Q: What does rev-vdW-DF2 give for neutral V_N (next to 2 In, 3 Sc and 1 Y) in InSc2YN4 in P2/m (32-atom cell) (remark: doubtful)?
A: The total spin moment m_s of the cell is 0.314 Bohr magnetons and the largest local spin magnetic moment μ_spin is 0.016 Bohr magnetons.

Task: estimate the SCAN+rVV10 result for neutral V_In (site 4 of 4) in In4NAs3 in P21 (32-atom cell, from the pure elements) (remark: doubtful: it includes the strain energy of another functional's geometry).
Answer: defect formation enthalpy ΔH_f 1.47 eV